Calculated properties

## Sr3Cu4Al2 (110) surface (C2/m, no. 12), 8.0 Å slab
r²SCAN results
γ_surf: 0.96 J m⁻²